First-principles data

ωB97M-V//ωB97X-D3(BJ) gives the gas-phase dissociative ionization e⁻ + V(NtBu)H3 → VH3⁺ (rearranged) + NtBu + 2 e⁻ (remark: not checked against measurements; unsure, as CCSD(T) disagrees) a thermochemical onset at 0 K of 10.72 eV. CCSD(T)//ωB97X-D3(BJ) predicts that the gas-phase dissociative electron attachment e⁻ + ZrCl3(NCO) → ZrCl2(NCO) + Cl⁻ (remark: not checked against measurements) has a thermochemical onset at 0 K of 1.42 eV. ωB97M-V//ωB97X-D3(BJ) predicts that the gas-phase dissociative electron attachment e⁻ + Sc(vinyl)3 → Sc(vinyl)2⁻ (rearranged) + C2H3 (remark: not checked against measurements) has a thermochemical onset at 0 K of 3.12 eV. B2GP-PLYP-D3(BJ)//ωB97X-D3(BJ) predicts that the gas-phase dissociative ionization e⁻ + Mo(CO)5(SMe2) → Mo(CO)4(SMe2) + CO⁺ + 2 e⁻ (remark: not checked against measurements) has a thermochemical onset at 0 K of 15.66 eV. B2GP-PLYP-D3(BJ)//ωB97X-D3(BJ) gives the gas-phase dissociative ionization e⁻ + W(CO)5(SMe2) → W(CO)5 + Me2S⁺ + 2 e⁻ (remark: not checked against measurements) a thermochemical onset at 0 K of 10.35 eV. r²SCAN-D4//ωB97X-D3(BJ) gives the gas-phase EI fragmentation pathway PH2(NiPr2) + e⁻ → PH(NiPr2) + H⁺ + 2e⁻ (remark: not checked against measurements) a thermochemical onset at 0 K of 16.52 eV. B2GP-PLYP-D3(BJ)//ωB97X-D3(BJ) gives the gas-phase dissociative ionization e⁻ + MnCp(CO)(PH3) → Mn(CO)(PH3) + Cp⁺ + 2 e⁻ (remark: not checked against measurements; a ground state's spin is unsure; spin-contaminated) a thermochemical onset at 0 K of 11.95 eV. CCSD(T)//ωB97X-D3(BJ) gives the gas-phase dissociative electron attachment e⁻ + CoCp(OH2) → Co(OH2)⁻ (as loosely held pieces) + Cp (remark: not checked against measurements; some of this molecule's thresholds have a large triples correction) a thermochemical onset at 0 K of 2.92 eV. r²SCAN-D4//ωB97X-D3(BJ) predicts that the gas-phase dissociative electron attachment e⁻ + CoCp(CO)(py) → Co(CO)(py) + Cp⁻ (py: pyridine) (remark: not checked against measurements; a ground state's spin is unsure) has a thermochemical onset at 0 K of 0.97 eV. r²SCAN-D4//ωB97X-D3(BJ) predicts that the gas-phase dissociative ionization e⁻ + TeMe(NiPr2) → Te(NiPr2) + CH3⁺ + 2 e⁻ (remark: not checked against measurements) has a thermochemical onset at 0 K of 11.93 eV. B2GP-PLYP-D3(BJ)//ωB97X-D3(BJ) gives the gas-phase dissociative ionization e⁻ + La(NH2)(NEtMe)2 → La(NH2)(NEtMe)⁺ + NEtMe + 2 e⁻ (remark: not checked against measurements) a thermochemical onset at 0 K of 8.16 eV. PBE0-D3(BJ)//ωB97X-D3(BJ) gives the gas-phase dissociative ionization e⁻ + InMe(NMe2) → InMe + NMe2⁺ (rearranged) + 2 e⁻ (remark: not checked against measurements) a thermochemical onset at 0 K of 6.91 eV. PBE0-D3(BJ)//ωB97X-D3(BJ) gives the gas-phase ion-pair formation e⁻ + Cu(acac)(thf) → Cu(acac)⁻ + THF⁺ + e⁻ (acac: acetylacetonato, thf: tetrahydrofuran) (remark: not checked against measurements) a thermochemical onset at 0 K of 9.50 eV. ωB97M-V//ωB97X-D3(BJ) gives the gas-phase ion-pair formation e⁻ + SeCl(NEt2) → Se(NEt2)⁺ + Cl⁻ + e⁻ (remark: not checked against measurements) a thermochemical onset at 0 K of 6.48 eV. B2GP-PLYP-D3(BJ)//ωB97X-D3(BJ) gives the gas-phase ion-pair formation e⁻ + Pt(CO)3(SMe2) → Pt(CO)3⁻ + Me2S⁺ + e⁻ (remark: not checked against measurements) a thermochemical onset at 0 K of 7.83 eV. CCSD(T)//ωB97X-D3(BJ) gives the gas-phase dissociative electron attachment e⁻ + BMe3(SMe2) → BMe2(SMe2) + CH3⁻ (remark: not checked against measurements) a thermochemical onset at 0 K of 3.76 eV. PBE0-D3(BJ)//ωB97X-D3(BJ) predicts that the gas-phase dissociative ionization e⁻ + Fe(C2Me2)(CO)4 → Fe(CO)4⁺ + MeC≡CMe + 2 e⁻ (C2Me2: 2-butyne) (remark: not checked against measurements; the double hybrid and the other functionals disagree; a ground state's spin is unsure) has a thermochemical onset at 0 K of 8.33 eV. B2GP-PLYP-D3(BJ)//ωB97X-D3(BJ) gives the gas-phase dissociative electron attachment e⁻ + YCp2H → YCp2⁻ + H (remark: not checked against measurements) a thermochemical onset at 0 K of 2.81 eV. CCSD(T)//ωB97X-D3(BJ) predicts that the gas-phase ion-pair formation e⁻ + WMe6 → WMe5⁺ + CH3⁻ + e⁻ (remark: not checked against measurements) has a thermochemical onset at 0 K of 8.14 eV. PBE0-D3(BJ)//ωB97X-D3(BJ) predicts that the gas-phase ion-pair formation e⁻ + Zr(NH2)2(NMe2) → Zr(NH2)2⁻ + NMe2⁺ (rearranged) + e⁻ (remark: not checked against measurements) has a thermochemical onset at 0 K of 9.38 eV. PBE0-D3(BJ)//ωB97X-D3(BJ) predicts that the gas-phase dissociative ionization e⁻ + NbCl5(thf) → NbCl5⁺ + THF + 2 e⁻ (thf: tetrahydrofuran) (remark: not checked against measurements) has a thermochemical onset at 0 K of 10.96 eV. B2GP-PLYP-D3(BJ)//ωB97X-D3(BJ) gives the gas-phase dissociative ionization e⁻ + SiF(NMe2)2 → SiF(NMe2) + NMe2⁺ (rearranged) + 2 e⁻ (remark: not checked against measurements) a thermochemical onset at 0 K of 7.65 eV. r²SCAN-D4//ωB97X-D3(BJ) predicts that the gas-phase ion-pair formation e⁻ + SbCl2(NEtMe) → SbCl2⁻ + NEtMe⁺ (rearranged) + e⁻ (remark: not checked against measurements; a ground state's spin is unsure) has a thermochemical onset at 0 K of 5.80 eV. PBE0-D3(BJ)//ωB97X-D3(BJ) gives the gas-phase dissociative electron attachment e⁻ + VEt4 → VEt3⁻ (rearranged) + C2H5 (remark: not checked against measurements) a thermochemical onset at 0 K of 1.11 eV. ωB97M-V//ωB97X-D3(BJ) predicts that the gas-phase dissociative electron attachment e⁻ + AlMe2(iPr-amd) → AlMe2⁻ + iPr-amd (iPr-amd: N,N'-diisopropylacetamidinato) (remark: not checked against measurements) has a thermochemical onset at 0 K of 4.40 eV. B2GP-PLYP-D3(BJ)//ωB97X-D3(BJ) gives the gas-phase dissociative electron attachment e⁻ + VH(NHMe)3 → VH(NHMe)2 + NHMe⁻ (remark: not checked against measurements) a thermochemical onset at 0 K of 3.00 eV. r²SCAN-D4//ωB97X-D3(BJ) gives the gas-phase dissociative electron attachment e⁻ + ScH(OiPr)2 → Sc(OiPr)2 + H⁻ (remark: not checked against measurements) a thermochemical onset at 0 K of 2.26 eV. CCSD(T)//ωB97X-D3(BJ) predicts that electron-attachment-induced H2O loss from gas-phase Fe(CO)3(OH2) giving Fe(CO)3⁻ (remark: not checked against measurements; some of this molecule's thresholds have a large triples correction; spin-contaminated; a ground state's spin is unsure) has a thermochemical onset at 0 K of -0.85 eV. ωB97M-V//ωB97X-D3(BJ) gives the electron-induced ion-pair dissociation of gaseous SeH(NiPr2) into the SeH⁻ anion and a rearranged NiPr2⁺ cation (remark: not checked against measurements) a thermochemical onset at 0 K of 4.42 eV. CCSD(T)//ωB97X-D3(BJ) predicts that the gas-phase EI fragmentation pathway HfCl4(C2H4) + e⁻ → [HfCl4]⁺ + C2H4 + 2e⁻ (remark: not checked against measurements) has a thermochemical onset at 0 K of 11.68 eV. B2GP-PLYP-D3(BJ)//ωB97X-D3(BJ) predicts that gas-phase DEA to SeH(hmds) forming SeH + hmds⁻ (hmds: bis(trimethylsilyl)amido) (remark: not checked against measurements) has a thermochemical onset at 0 K of -0.01 eV. ωB97M-V//ωB97X-D3(BJ) predicts that the gas-phase dissociative ionization e⁻ + TeMePh → TeMe + Ph⁺ + 2 e⁻ (remark: not checked against measurements) has a thermochemical onset at 0 K of 10.72 eV.